Calculated properties

With rVV10, we obtain for a neutral $\mathrm{C_{i}}$ center in SnTe$_4$V (No. 10) (24 atoms/cell) a density of states within about 0.4 eV of the Fermi level of 0.687 states/eV per atom, a spin polarisation near the Fermi level of 9.18 %, a net spin moment of the cell of 0.594 μB and a largest spin moment on one atom of 1.294 μB.